Computed values

| crystal | space group | case | method | result |
|---|---|---|---|---|
| AuAl2 | - | slab cut parallel to the (311) plane, about 13 Å thick, with Sn for the outermost Al | DFT-PBEsol | mean NN distance 2.582 Å; out-of-plane distance between the outermost atoms 12.27 Å; substituent–host nearest-neighbor distance in the film 2.761 Å |
| monoclinic Mg3Y2Si3N8 | Pm, monoclinic | neutral Si vacancy (site 2 of 2), 32-atom cell, from the pure elements | SevenNet-l3i5+D3(BJ) (machine-learned potential) | E_f 10.91 eV |